DFT-PBEsol predicts that YPd5Al2 [I4/mmm] has a D(E) averaged from about 0.2 eV below to about 0.2 eV above E_F of 0.255 states/eV per atom.
DFT-PBEsol gives BaLa2MnS5 [I4/mcm] (spin-unpolarized) a calculated bandgap energy of 0.00 eV.
DFT-HSE06 predicts that Na2TlNbO4 [I-42m] has an electron band mass of 0.64 m₀.
PET-OMAD-S+D3(BJ) (machine-learned potential) predicts that Ag2MgI4 [Cmmm] has a formation energy of -0.81 eV atom⁻¹.
mBEEF gives Au2FeGeSe4 [Pmn2_1] (remark: not the ground state; doubtful: it includes the strain energy of another functional's geometry) a formation energy of -0.10 eV atom⁻¹.
MACE-MPA-0 (machine-learned potential) gives NiAs-type aluminum arsenide [P6_3/mmc] (-2% uniaxial deformation along [0001]) a strain energy per atom of 2.539 meV per atom and a uniaxial stress (tension positive) of -2.157 GPa.
optPBE-vdW gives PbSn2S3 [P-3m1] a volume per atom of 26.1 Å^3/atom.
PBE+U predicts that TaRuMn2O8 [Imm2] has a formation energy of -2.19 eV atom⁻¹.
r2SCAN0 predicts that BaCuBiS3 [P21/m] has a calculated E_g^dir of 2.808 eV.
HSE06+D3(BJ) gives C14H8O2 [P2_1/c] a calculated E_g^dir of 3.729 eV and a harmonic average of the effective mass of holes over crystal directions of 3.785 m₀.
DFT-HSE06 gives hexagonal soda ash (-1.5% (0001) biaxial strain, out-of-plane dimension fixed) an average nearest-neighbor distance of 1.666 Å, a minimum first-shell coordination distance d_min of Na of 2.307 Å and a first-shell Na bond distance (max.) of 2.578 Å.
DFT-r2SCAN gives Ga4AlBP4Sb2 [Cm] (lattice parameters set to Ga4AlBAs4Sb2 values) a calculated E_g^dir of 0.795 eV.
LAK gives V5Ru4Co [P4/mmm] a D(E) averaged from about 0.2 eV below to about 0.2 eV above E_F of 0.706 states/eV per atom, a spin polarisation near the Fermi level of 69.69 % and a largest single-site spin moment (m_max) of 1.677 Bohr magnetons.
DFT-HSE06 gives C24H10F24N10Ir2 [P-1] (remark: doubtful) an electron band mass of 4.55 m₀.
DFT-HSE06 predicts that B2Al5P7 [R3m] (at 8 GPa) has a calculated bandgap energy of 1.56 eV.
MS-PBEl predicts that SrMg3PbN4 [Cm] has a calculated E_g^dir of 0.577 eV.